We ran DFT (r2SCAN) on BaAg2 [#141] and found that its plasma energy ħω_p is 3.68 eV, its v_F,rms is 5.84 ×10⁵ m/s, its interconnect figure of merit ρλ is 23.3 ×10⁻¹⁶ Ω m², its minimum plasma frequency is 3.11 eV, its largest intraband plasma frequency is 4.62 eV and its best-axis ρλ is 15.3 ×10⁻¹⁶ Ω m².

When Fe2PtAl [F-43m] is calculated with DFT (r2SCAN), the plasma energy ħω_p is 5.86 eV, the v_F,rms is 6.07 ×10⁵ m/s, the interconnect figure of merit ρλ is 11.4 ×10⁻¹⁶ Ω m² and the spin polarization of the current is 87 %.

We ran DFT (r2SCAN) on MoNi14Cu [#123] and found that its plasma energy ħω_p is 3.10 eV, its v_F,rms is 1.89 ×10⁵ m/s, its interconnect figure of merit ρλ is 13.0 ×10⁻¹⁶ Ω m², its minimum plasma frequency is 2.23 eV, its largest intraband plasma frequency is 3.45 eV and its best-axis ρλ is 11.5 ×10⁻¹⁶ Ω m².

When La2BiSe [#166] is calculated with r²SCAN+rVV10, the plasma energy ħω_p is 3.39 eV, the v_F,rms is 5.34 ×10⁵ m/s, the interconnect figure of merit ρλ is 23.7 ×10⁻¹⁶ Ω m², the minimum plasma frequency is 3.32 eV, the largest intraband plasma frequency is 3.52 eV and the best-axis ρλ is 21.5 ×10⁻¹⁶ Ω m².

We ran DFT (r2SCAN) on CaMgGa4 [Immm] and found that its plasma energy ħω_p is 4.55 eV, its v_F,rms is 7.43 ×10⁵ m/s, its interconnect figure of merit ρλ is 19.1 ×10⁻¹⁶ Ω m², its minimum plasma frequency is 4.11 eV, its largest intraband plasma frequency is 4.96 eV and its best-axis ρλ is 16.2 ×10⁻¹⁶ Ω m².

When NbVCAs [#186] is calculated with DFT (r2SCAN), the plasma energy ħω_p is 4.49 eV, the v_F,rms is 4.78 ×10⁵ m/s, the interconnect figure of merit ρλ is 12.1 ×10⁻¹⁶ Ω m², the minimum plasma frequency is 4.09 eV, the largest intraband plasma frequency is 5.19 eV and the best-axis ρλ is 9.50 ×10⁻¹⁶ Ω m².

We ran DFT (r2SCAN) on cobalt digermanide [#12] and found that its plasma energy ħω_p is 3.83 eV, its v_F,rms is 3.93 ×10⁵ m/s, its interconnect figure of merit ρλ is 14.8 ×10⁻¹⁶ Ω m², its minimum plasma frequency is 2.64 eV, its largest intraband plasma frequency is 4.66 eV and its best-axis ρλ is 10.6 ×10⁻¹⁶ Ω m².

We ran DFT (r2SCAN) on Sr8ZnGa2 [#12] and found that its plasma energy ħω_p is 1.53 eV, its v_F,rms is 2.71 ×10⁵ m/s, its interconnect figure of merit ρλ is 61.9 ×10⁻¹⁶ Ω m², its minimum plasma frequency is 1.15 eV, its largest intraband plasma frequency is 1.79 eV and its best-axis ρλ is 49.1 ×10⁻¹⁶ Ω m².

When BaNi2In [#166] is calculated with DFT (r2SCAN), the plasma energy ħω_p is 3.80 eV, the v_F,rms is 4.47 ×10⁵ m/s, the interconnect figure of merit ρλ is 16.7 ×10⁻¹⁶ Ω m², the minimum plasma frequency is 1.70 eV, the largest intraband plasma frequency is 4.49 eV and the best-axis ρλ is 12.3 ×10⁻¹⁶ Ω m².

We ran DFT (r2SCAN) on MgHf2Ti [#123] and found that its plasma energy ħω_p is 3.42 eV, its v_F,rms is 3.14 ×10⁵ m/s, its interconnect figure of merit ρλ is 14.8 ×10⁻¹⁶ Ω m², its minimum plasma frequency is 2.81 eV, its largest intraband plasma frequency is 3.69 eV and its best-axis ρλ is 12.7 ×10⁻¹⁶ Ω m².

We ran DFT (r2SCAN) on fluorite-type holmium dihydride and found that its plasma energy ħω_p is 4.93 eV, its v_F,rms is 7.21 ×10⁵ m/s and its interconnect figure of merit ρλ is 14.7 ×10⁻¹⁶ Ω m².

When InTaS2 [#187] is calculated with DFT (r2SCAN), the plasma energy ħω_p is 3.69 eV, the v_F,rms is 5.67 ×10⁵ m/s, the interconnect figure of merit ρλ is 21.9 ×10⁻¹⁶ Ω m², the minimum plasma frequency is 2.86 eV, the largest intraband plasma frequency is 4.04 eV and the best-axis ρλ is 18.1 ×10⁻¹⁶ Ω m².

We ran DFT (r2SCAN) on Sr2CaGa [I-4] and found that its plasma energy ħω_p is 1.14 eV, its v_F,rms is 1.93 ×10⁵ m/s, its interconnect figure of merit ρλ is 79.1 ×10⁻¹⁶ Ω m², its minimum plasma frequency is 1.07 eV, its largest intraband plasma frequency is 1.27 eV and its best-axis ρλ is 64.3 ×10⁻¹⁶ Ω m².

When WMo14Cr [#123] is calculated with DFT (r2SCAN), the plasma energy ħω_p is 5.43 eV, the v_F,rms is 5.91 ×10⁵ m/s, the interconnect figure of merit ρλ is 10.9 ×10⁻¹⁶ Ω m², the minimum plasma frequency is 5.43 eV, the largest intraband plasma frequency is 5.44 eV and the best-axis ρλ is 10.8 ×10⁻¹⁶ Ω m².

We ran DFT (r2SCAN) on Zr3Ga [Pm-3m] and found that its plasma energy ħω_p is 4.05 eV, its v_F,rms is 4.59 ×10⁵ m/s and its interconnect figure of merit ρλ is 14.0 ×10⁻¹⁶ Ω m².

When Nb5Ga2Al [#140] is calculated with DFT (r2SCAN), the plasma energy ħω_p is 3.33 eV, the v_F,rms is 3.59 ×10⁵ m/s, the interconnect figure of merit ρλ is 16.9 ×10⁻¹⁶ Ω m², the minimum plasma frequency is 3.11 eV, the largest intraband plasma frequency is 3.43 eV and the best-axis ρλ is 15.4 ×10⁻¹⁶ Ω m².

When DyIr3B2 [#191] is calculated with DFT (r2SCAN), the plasma energy ħω_p is 4.28 eV, the v_F,rms is 5.82 ×10⁵ m/s, the interconnect figure of merit ρλ is 16.7 ×10⁻¹⁶ Ω m², the minimum plasma frequency is 3.33 eV, the largest intraband plasma frequency is 5.73 eV and the best-axis ρλ is 9.88 ×10⁻¹⁶ Ω m².

We ran DFT (r2SCAN) on Mg2Pd2Pt4P [#139] and found that its plasma energy ħω_p is 3.89 eV, its v_F,rms is 4.67 ×10⁵ m/s, its interconnect figure of merit ρλ is 17.1 ×10⁻¹⁶ Ω m², its minimum plasma frequency is 3.85 eV, its largest intraband plasma frequency is 3.98 eV and its best-axis ρλ is 16.7 ×10⁻¹⁶ Ω m².

When Sr2Ag4ZnGa3 [#115] is calculated with DFT (r2SCAN), the plasma energy ħω_p is 5.15 eV, the v_F,rms is 6.57 ×10⁵ m/s, the interconnect figure of merit ρλ is 13.0 ×10⁻¹⁶ Ω m², the minimum plasma frequency is 4.38 eV, the largest intraband plasma frequency is 5.49 eV and the best-axis ρλ is 11.1 ×10⁻¹⁶ Ω m².

When Hf2GeAs [R-3m] is calculated with DFT (r2SCAN), the plasma energy ħω_p is 5.32 eV, the v_F,rms is 7.47 ×10⁵ m/s, the interconnect figure of merit ρλ is 13.6 ×10⁻¹⁶ Ω m², the minimum plasma frequency is 5.25 eV, the largest intraband plasma frequency is 5.35 eV and the best-axis ρλ is 13.5 ×10⁻¹⁶ Ω m².

We ran DFT (r2SCAN) on CuAu5Al [#63] and found that its plasma energy ħω_p is 5.28 eV, its v_F,rms is 8.59 ×10⁵ m/s, its interconnect figure of merit ρλ is 16.1 ×10⁻¹⁶ Ω m², its minimum plasma frequency is 4.87 eV, its largest intraband plasma frequency is 5.74 eV and its best-axis ρλ is 14.1 ×10⁻¹⁶ Ω m².

We ran DFT (r2SCAN) on Ta2CrMn8Al [#8] and found that its plasma energy ħω_p is 1.16 eV, its v_F,rms is 1.09 ×10⁵ m/s, its interconnect figure of merit ρλ is 44.8 ×10⁻¹⁶ Ω m², its minimum plasma frequency is 0.81 eV, its largest intraband plasma frequency is 1.45 eV and its best-axis ρλ is 30.4 ×10⁻¹⁶ Ω m².

We ran DFT (r2SCAN) on V3Fe2Pt3 [#71] and found that its plasma energy ħω_p is 4.06 eV, its v_F,rms is 3.66 ×10⁵ m/s, its interconnect figure of merit ρλ is 11.9 ×10⁻¹⁶ Ω m², its minimum plasma frequency is 2.83 eV, its largest intraband plasma frequency is 5.17 eV and its best-axis ρλ is 7.65 ×10⁻¹⁶ Ω m².

We ran DFT (r2SCAN) on La2AgAu3 [#44] and found that its plasma energy ħω_p is 3.56 eV, its v_F,rms is 4.98 ×10⁵ m/s, its interconnect figure of merit ρλ is 20.7 ×10⁻¹⁶ Ω m², its minimum plasma frequency is 3.17 eV, its largest intraband plasma frequency is 3.82 eV and its best-axis ρλ is 19.1 ×10⁻¹⁶ Ω m².